Simulation summary

formula, method, r_min(Ta–Ta) [angstrom]
Σ3 (112)[1-10] symmetric tilt grain boundary in bcc Ta, r²SCAN, 2.81